First-principles data

| Formula | Symmetry | Theory | Result |
|---|---|---|---|
| Li2UN2 | #164 | r²SCAN+D4 | formation energy -1.12 eV atom⁻¹ |
| Rb2B3C22 | #65 | r2SCAN | K0 88 GPa |